The (111) surface of Y2FeGaO6 (space group P21/c) was studied in r2SCAN+U, where its surface energy γ equals 1.36 J/m². Within r²SCAN, the (210) surface of MgZr3 (space group Pm-3n) is found to have a work function of 3.73 eV.